Simulation summary

- amorphous In-Ga-Zn oxide (In:Ga:Zn = 3:1:2), O atom (bonded to 3 In and 1 Zn at 1.97 to 2.60 Å), defect-free, quenched sample 3: LAK on r2SCAN geometries (remark: such values missed their lab check; a learned potential made the glass) ¹⁷O quadrupole coupling constant (C_Q) 2.79 MHz
- a-In–Ga–Zn–O with cation ratio In:Ga:Zn = 4:1:1, O atom (bonded to 3 In; 2.59 Å from the defect) at an O vacancy holding one H (charge -1; as H on metal; the missing O was bonded to 4 In; nearest metals In at 1.8 Å, In at 2.0 Å, In at 2.6 Å, In at 2.8 Å and In at 3.4 Å): LAK on r2SCAN geometries (remark: such values missed their lab check; a learned potential made the glass; it may ionize in a larger cell; metals trap two of the electrons, and in HSE06 such forms are almost never as stable as charge +1) ¹⁷O quadrupole coupling constant (C_Q) 4.99 MHz
- a-InGaZnO<sub>4</sub> at a low density of 4.75 g/cm³, O atom (bonded to 1 In and 2 Ga; 3.73 Å from the defect) at an O vacancy holding two H (charge 0; as two H on metals; the missing O was bonded to 2 In, 1 Ga and 1 Zn; nearest metals In at 2.0 Å, Ga at 2.3 Å, In at 2.5 Å, Zn at 2.5 Å and Zn at 3.4 Å): HSE06 on r2SCAN geometries (remark: such values missed their lab check; a learned potential made the glass) ¹⁷O quadrupole coupling constant (C_Q) 5.05 MHz
- amorphous In-Zn oxide (In:Zn = 1:3), O atom (bonded to 2 In and 1 Zn at 1.94 to 2.14 Å), defect-free, quenched sample 4: LAK on r2SCAN geometries (remark: such values missed their lab check; a learned potential made the glass) ¹⁷O quadrupole coupling constant (C_Q) 3.18 MHz
- a-In–Ga–Zn–O with cation ratio In:Ga:Zn = 5:1:3, O atom (bonded to 4 In; 3.73 Å from the defect) at an O vacancy (charge 0; the missing O was bonded to 4 In; nearest metals In at 1.8 Å, In at 2.2 Å, In at 2.3 Å, In at 2.5 Å and In at 3.7 Å): HSE06 on r2SCAN geometries (remark: such values missed their lab check; a learned potential made the glass) ¹⁷O quadrupole coupling constant (C_Q) 0.95 MHz
- a-In–Ga–Zn–O with cation ratio In:Ga:Zn = 2:1:1, O atom (bonded to 2 In, 1 Ga and 1 Zn at 1.96 to 2.19 Å), pristine, quenched model 2: HSE06 on r2SCAN geometries (remark: such values missed their lab check; a learned potential made the glass) ¹⁷O quadrupole coupling constant (C_Q) -2.08 MHz
- amorphous gallium zinc oxide with an atomic Ga:Zn ratio of 5:1, O atom (bonded to 4 Ga; to 3 Ga without the defect; 3.44 Å from the defect) at an O vacancy (charge 0; the missing O was bonded to 3 Ga; nearest metals Ga at 1.5 Å, Ga at 1.6 Å, Ga at 2.2 Å, Ga at 3.4 Å and Ga at 3.7 Å): r2SCAN (remark: such values missed their lab check; a learned potential made the glass) ¹⁷O quadrupole coupling constant (C_Q) 1.91 MHz, quadrupole asymmetry parameter η 0.60
- a-In–Ga–Zn–O with cation ratio In:Ga:Zn = 1:1:4, O atom (bonded to 1 In, 1 Ga and 1 Zn; 2.89 Å from the defect) at an O vacancy (charge 0; the missing O was bonded to 2 Ga and 1 Zn; nearest metals Ga at 1.4 Å, Ga at 1.6 Å, Zn at 1.7 Å, Ga at 3.1 Å and Ga at 3.5 Å): r2SCAN (remark: such values missed their lab check; a learned potential made the glass; the sign means little, as η is near 1) ¹⁷O quadrupole coupling constant (C_Q) -3.25 MHz, quadrupole asymmetry parameter η 0.90
- amorphous gallium zinc oxide with an atomic Ga:Zn ratio of 1:5, O atom (bonded to 1 Ga and 3 Zn; 3.85 Å from the defect) at an O vacancy (charge 0; the missing O was bonded to 1 Ga and 2 Zn; nearest metals Ga at 1.6 Å, Zn at 1.7 Å, Zn at 2.4 Å, Zn at 2.8 Å and Zn at 2.8 Å): r2SCAN (remark: such values missed their lab check; a learned potential made the glass) ¹⁷O quadrupole coupling constant (C_Q) -3.02 MHz, quadrupole asymmetry parameter η 0.25
- a-In–Ga–Zn–O with cation ratio In:Ga:Zn = 4:2:3, O atom (bonded to 2 In and 2 Zn at 1.95 to 2.52 Å), pristine, quenched model 4: r2SCAN (remark: such values missed their lab check; a learned potential made the glass) ¹⁷O quadrupole coupling constant (C_Q) 2.54 MHz, quadrupole asymmetry parameter η 0.58
- amorphous indium zinc oxide with an atomic In:Zn ratio of 1:5, O atom (neighbours Zn at 1.99 Å (which has 4 O), Zn at 2.01 Å (3 O), Zn at 2.05 Å (4 O), In at 2.12 Å (5 O); 2.96 Å from the defect) at an O vacancy holding one H (charge -1; as H on metal; the missing O was bonded to 4 Zn; nearest metals Zn at 1.8 Å, Zn at 1.9 Å, Zn at 2.1 Å, Zn at 2.7 Å and Zn at 3.1 Å): r2SCAN (remark: such values missed their lab check; a learned potential made the glass; it may ionize in a larger cell; metals trap two of the electrons, and in HSE06 such forms are almost never as stable as charge +1; the sign means little, as η is near 1) ¹⁷O quadrupole coupling constant (C_Q) -0.97 MHz, quadrupole asymmetry parameter η 0.99
- a-In–Ga–Zn–O with cation ratio In:Ga:Zn = 5:1:6, O atom (bonded to 2 In and 2 Zn at 2.00 to 2.21 Å), pristine, quenched model 3: r2SCAN with semicore states (remark: such values missed their lab check; a learned potential made the glass) ¹⁷O quadrupole coupling constant (C_Q) 3.27 MHz
- amorphous In-Ga-Zn oxide (In:Ga:Zn = 10:1:1), O atom (bonded to 4 In; 3.74 Å from the defect) at an O vacancy holding two H (charge +2; as one H on metal and a hydroxyl; the missing O was bonded to 3 In; nearest metals In at 1.8 Å, In at 2.3 Å, In at 2.3 Å, In at 3.2 Å and In at 3.6 Å): LAK on r2SCAN geometries (remark: such values missed their lab check; a learned potential made the glass) ¹⁷O quadrupole coupling constant (C_Q) 2.70 MHz
- amorphous indium gallium oxide with an atomic In:Ga ratio of 1:5, O atom (bonded to 1 In and 2 Ga; 2.83 Å from the defect) at an O vacancy holding one H (charge +1; as H on metal; the missing O was bonded to 3 Ga; nearest metals Ga at 1.8 Å, Ga at 2.2 Å, Ga at 2.3 Å, Ga at 2.8 Å and Ga at 3.4 Å): HSE06 on r2SCAN geometries (remark: such values missed their lab check; a learned potential made the glass; the sign means little, as η is near 1) ¹⁷O quadrupole coupling constant (C_Q) 5.92 MHz
- amorphous indium zinc oxide with an atomic In:Zn ratio of 1:1, O atom (bonded to 2 In and 2 Zn at 1.90 to 2.21 Å), pristine, quenched model 1: HSE06 on r2SCAN geometries (remark: such values missed their lab check; a learned potential made the glass) ¹⁷O quadrupole coupling constant (C_Q) 2.97 MHz
- a-In–Ga–Zn–O with cation ratio In:Ga:Zn = 1:1:2, O atom (bonded to 2 In and 2 Zn at 1.94 to 2.29 Å), pristine, quenched model 2: HSE06 on r2SCAN geometries (remark: such values missed their lab check; a learned potential made the glass) ¹⁷O quadrupole coupling constant (C_Q) 2.01 MHz
- amorphous In-Ga-Zn oxide (In:Ga:Zn = 3:2:1), O atom (bonded to 2 In, 1 Ga and 1 Zn; to 1 In, 1 Ga and 1 Zn without the defect; 3.04 Å from the defect) at an O vacancy holding two H (charge 0; as two H on metals; the missing O was bonded to 2 In and 1 Zn; nearest metals In at 2.0 Å, Zn at 2.3 Å, In at 2.4 Å, Ga at 2.8 Å and Ga at 3.4 Å): r2SCAN (remark: such values missed their lab check; a learned potential made the glass) ¹⁷O quadrupole coupling constant (C_Q) -3.14 MHz, quadrupole asymmetry parameter η 0.78
- a-In–Ga–Zn–O with cation ratio In:Ga:Zn = 2:1:2, O atom (bonded to 4 In; 3.32 Å from the defect) at interstitial H (charge +1; as a hydroxyl; nearest metals Zn at 2.5 Å, Zn at 2.5 Å, Zn at 2.5 Å, In at 2.6 Å and In at 2.7 Å): LAK on r2SCAN geometries (remark: such values missed their lab check; a learned potential made the glass; the structure isn't a minimum in HSE06) ¹⁷O quadrupole coupling constant (C_Q) -1.96 MHz
- amorphous indium gallium oxide with an atomic In:Ga ratio of 2:1, O atom (bonded to 1 In and 2 Ga; to 1 In and 3 Ga without the defect; 3.92 Å from the defect) at an O vacancy holding one H (charge -1; as H on metal; the missing O was bonded to 2 In and 1 Ga; nearest metals In at 1.4 Å, In at 1.9 Å, Ga at 2.2 Å, In at 3.4 Å and In at 3.4 Å): r2SCAN (remark: such values missed their lab check; a learned potential made the glass; metals trap two of the electrons, and in HSE06 such forms are almost never as stable as charge +1; the sign means little, as η is near 1) ¹⁷O quadrupole coupling constant (C_Q) 3.19 MHz, quadrupole asymmetry parameter η 0.99
- amorphous In-Ga-Zn oxide (In:Ga:Zn = 1:2:1), O atom (bonded to 1 In and 2 Ga at 1.89 to 2.10 Å), defect-free, quenched sample 1: r2SCAN with semicore states (remark: such values missed their lab check; a learned potential made the glass) ¹⁷O quadrupole coupling constant (C_Q) 4.84 MHz
- amorphous indium gallium oxide with an atomic In:Ga ratio of 1:2, O atom (bonded to 2 In and 1 Ga; to 1 In and 2 Ga without the defect; 2.31 Å from the defect) at interstitial H (charge -1; as a hydroxyl; nearest metals Ga at 2.5 Å, In at 2.6 Å, Ga at 2.6 Å, In at 2.8 Å and Ga at 2.9 Å): LAK on r2SCAN geometries (remark: such values missed their lab check; a learned potential made the glass; metals trap two of the electrons, and in HSE06 such forms are almost never as stable as charge +1; includes a lasting rearrangement of the glass) ¹⁷O quadrupole coupling constant (C_Q) 6.18 MHz
- a-In–Ga–Zn–O with cation ratio In:Ga:Zn = 2:2:1, O atom (bonded to 2 In, 1 Ga and 1 Zn; 3.12 Å from the defect) at interstitial H (charge -1; as a hydroxyl; nearest metals Ga at 2.3 Å, In at 2.6 Å, In at 2.7 Å, Ga at 2.7 Å and In at 2.9 Å): r2SCAN (remark: such values missed their lab check; a learned potential made the glass; the structure isn't a minimum in HSE06; metals trap two of the electrons, and in HSE06 such forms are almost never as stable as charge +1) ¹⁷O quadrupole coupling constant (C_Q) -1.38 MHz, quadrupole asymmetry parameter η 0.46
- amorphous indium zinc oxide with an atomic In:Zn ratio of 5:1, O atom (bonded to 3 In at 2.05 to 2.14 Å), pristine, quenched model 2: HSE06 on r2SCAN geometries (remark: such values missed their lab check; a learned potential made the glass) ¹⁷O quadrupole coupling constant (C_Q) 5.47 MHz
- amorphous indium zinc oxide with an atomic In:Zn ratio of 2:1, O atom (bonded to 4 In at 2.13 to 2.24 Å), pristine, quenched model 2: r2SCAN (remark: such values missed their lab check; a learned potential made the glass) ¹⁷O quadrupole coupling constant (C_Q) 2.14 MHz, quadrupole asymmetry parameter η 0.69
- a-In–Ga–Zn–O with cation ratio In:Ga:Zn = 2:1:3, O atom (bonded to 1 In and 3 Zn; 2.92 Å from the defect) at an O vacancy holding two H (charge +2; as one H on metal and a hydroxyl; the missing O was bonded to 1 In and 2 Zn; nearest metals Zn at 1.9 Å, In at 2.2 Å, Zn at 2.4 Å, In at 3.1 Å and Zn at 3.6 Å): HSE06 on r2SCAN geometries (remark: such values missed their lab check; a learned potential made the glass) ¹⁷O quadrupole coupling constant (C_Q) 1.64 MHz
- a-In–Ga–Zn–O with cation ratio In:Ga:Zn = 1:3:2, O atom (bonded to 1 In, 2 Ga and 1 Zn; 3.57 Å from the defect) at interstitial H (charge -1; as H on metal; nearest metals Zn at 1.6 Å, Ga at 2.2 Å, Zn at 2.7 Å, Ga at 2.9 Å and In at 3.0 Å): r2SCAN (remark: such values missed their lab check; a learned potential made the glass; usually not the lowest form at this charge) ¹⁷O quadrupole coupling constant (C_Q) -1.80 MHz, quadrupole asymmetry parameter η 0.67
- amorphous Ga2O3, O atom (bonded to 3 Ga; 3.47 Å from the defect) at an O vacancy (charge 0; the missing O was bonded to 3 Ga; nearest metals Ga at 1.5 Å, Ga at 1.7 Å, Ga at 2.0 Å, Ga at 2.8 Å and Ga at 3.1 Å): HSE06 on r2SCAN geometries (remark: such values missed their lab check; a learned potential made the glass) ¹⁷O quadrupole coupling constant (C_Q) -4.52 MHz
- amorphous In-Zn oxide (In:Zn = 1:2), O atom (neighbours Zn at 1.93 Å (which has 4 O), Zn at 2.00 Å (4 O), Zn at 2.17 Å (4 O), In at 2.23 Å (4 O); 2.59 Å from the defect) at interstitial H (charge -1; as H on metal; nearest metals Zn at 1.6 Å, In at 1.9 Å, Zn at 2.7 Å, Zn at 2.8 Å and Zn at 2.8 Å): HSE06 on r2SCAN geometries (remark: such values missed their lab check; a learned potential made the glass; the structure isn't a minimum in HSE06; usually not the lowest form at this charge) ¹⁷O quadrupole coupling constant (C_Q) 1.12 MHz, quadrupole asymmetry parameter η 0.69